First-principles data

We ran r²SCAN on cubic germanium (space group Fd-3m, No. 227) (under (110)[001] shear, all other stress components relaxed) and found that its length of the most stretched Ge–Ge bond at 17.5% shear strain is 2.596 Å, its length of the most stretched Ge–Ge bond at 21% shear strain is 2.634 Å, its length of the most stretched Ge–Ge bond at 24.5% shear strain is 2.667 Å, its length of the most stretched Ge–Ge bond at 28% shear strain is 2.717 Å and its length of the most stretched Ge–Ge bond at 31.5% shear strain is 2.768 Å.